First-principles data

## Co$_3$FeNi$_2$P$_4$ [Pm]
DFT-LDA results
theoretical electronic band gap: 0.00 eV

## (010) WMo$_4$ surface [Fmmm], 8.8 Å slab
DFT-LDA results
workfunction: 4.93 eV

## orthorhombic FeB$_4$
DFT-LDA results
density of electronic states g(E) within roughly 0.2 eV on either side of the Fermi level: 0.366 states/eV per atom

## HfZrTiN$_3$ [P3m1], vanadium-on-Hf substitution, substitution level 1/4
DFT (PBEsol) results
density of electronic states g(E) within roughly 0.4 eV on either side of the Fermi level: 0.376 states/eV per atom
spin polarization around the Fermi energy: 5.43 %
total spin moment per cell: 1.085 Bohr magnetons
largest local magnetic moment (spin contribution): 0.967 Bohr magnetons